vdW-DF-cx gives a neutral Hg vacancy (next to 4 Te) in HgZn2SeTe2 [P3m1] (36-atom cell) a calculated HOMO-LUMO gap of 0.000 eV. DFT-LDA gives neutral F_i in YScIn2N4 [I4/mmm, No. 139] (calculated in a cell of 32 atoms) a calculated HOMO-LUMO gap of 0.000 eV. r2SCAN+rVV10 gives Ba3SnO [Imma, No. 74] a calculated HOMO-LUMO gap of 0.000 eV. HISS gives I_Cl in Tl2InTiCl6 [R-3, No. 148] (sublattice concentration 1/18) a calculated HOMO-LUMO gap of 3.370 eV, a total spin magnetic moment of the cell of 3 μ_B and a largest on-site spin moment of 0.885 μ_B. GGA-PBEsol gives Zr substituting for Bi in MgBi2O6 [P42/mnm] (1 in 8) a calculated HOMO-LUMO gap of 0.000 eV. HSE06+D3(BJ) gives neutral V_Zr (site 1 of 2) in Hf2Zr2TiSe10 [P3m1, No. 156] (calculated in a cell of 45 atoms) a calculated HOMO-LUMO gap of 0.000 eV. r2SCAN+rVV10+SOC predicts that Lu substituting for Ir in IrN2 [P21/c] (1 in 12) has a calculated HOMO-LUMO gap of 0.041 eV. DD-RSH-CAM gives Si_As in InAsS3 [Pnma, No. 62] (sublattice concentration 1/8) a calculated HOMO-LUMO gap of 0.000 eV.